First-principles data

* GaSe, sheet: DFT-PBEsol electron affinity 3.74 eV
* Bi4SSe5, sheet: DFT-PBEsol (remark: doubtful) electron affinity 5.07 eV
* Al2SeS, sheet: DFT-r2SCAN electron affinity 3.87 eV
* SnSe, sheet, +2% biaxial strain in its plane: DFT-PBE electron affinity 3.48 eV
* ordered Cd0.5Zn0.5Cl2, atomically thin sheet: DFT-r2SCAN electron affinity 3.55 eV
* WMoO6, sheet, +2.4% uniaxial strain along a shortest lattice vector, other dimensions held: DFT-PBE (remark: doubtful) electron affinity 6.95 eV
* ordered InTe0.5Se0.5, atomically thin sheet: DFT-PBEsol electron affinity 3.78 eV
* ZnH2O2, atomically thin sheet: LDA+U electron affinity 1.74 eV
* BiSbS3, sheet: HSE06@PBE electron affinity 4.87 eV
* HfZrS2Se2, atomically thin sheet, both in-plane lattice constants changed by +2%: DFT-PBE electron affinity 5.18 eV
* PbSnI4, atomically thin sheet: DFT-HSE06 electron affinity 3.79 eV
* ordered W0.25Mo0.75S2, atomically thin sheet, uniaxially strained by +4.5% along a shortest lattice vector, transverse dimensions unchanged: HSE06@PBE electron affinity 4.22 eV
* As2S3, sheet, -2% uniaxial strain in its plane, at right angles to a shortest lattice vector: HSE06@PBE electron affinity 3.40 eV
* Ge2Sb2S5, atomically thin sheet: DFT-PBEsol electron affinity 4.94 eV
* ordered In0.5Ga0.5Te, atomically thin sheet: DFT-PBEsol (remark: doubtful) electron affinity 3.88 eV
* Hf2ZrTiS8, atomically thin sheet: DFT-PBE electron affinity 5.58 eV
* cadmium iodide, atomically thin sheet, both in-plane lattice constants changed by +1.6%: PBE+D3 electron affinity 3.92 eV
* Ga6Te3Se2S, atomically thin sheet: DFT-r2SCAN (remark: doubtful) electron affinity 3.97 eV
* ordered WSe1.5Te0.5, atomically thin sheet: DFT-PBEsol (remark: doubtful) electron affinity 3.35 eV
* PtPdS4, atomically thin sheet: DFT-PBEsol electron affinity 5.14 eV
* NaSbSeTe, atomically thin sheet, uniaxially strained by +2.4% along a shortest lattice vector, transverse dimensions unchanged: HSEsol electron affinity 4.65 eV
* WSSe, atomically thin sheet: DFT-r2SCAN electron affinity 3.79 eV
* MoSeTe, atomically thin sheet, ΔL/L_0 = +1.5% along the in-plane direction orthogonal to a shortest lattice vector, other dimensions clamped: DFT-PBE (remark: doubtful) electron affinity 4.31 eV
* HfPtSe2Te2, atomically thin sheet: DFT-PBEsol (remark: doubtful) electron affinity 4.64 eV